{"compound": "amorphous SiO2 with 4.1 OH per nm²", "system": "reaction C4H10O3P* + H* → BuPO3H2 at a full inhibitor layer of butylphosphonic acid (bound by BuPO3H2 + OH* → PC4H10O3* + H2O; 3.4 per nm²), 1.45 nm² cell", "method": "transition-state theory on rev-vdW-DF2//r2SCAN+rVV10", "remark": "r2SCAN+rVV10 missed its lab check on layers' densities and losses; one patch of a glass that a learned potential made; other bonds change too; the loss may only thin the layer; the slab has a lower form", "log10 of the net rate per site in s⁻¹, ignoring competing reactions (150 °C)": -20.2, "log10 of the net rate per site in s⁻¹, ignoring competing reactions (250 °C)": -12.3, "log10 of the net rate per site in s⁻¹, ignoring competing reactions (350 °C)": -6.9, "log10 of the net rate per site in s⁻¹, ignoring competing reactions (450 °C)": -3.1}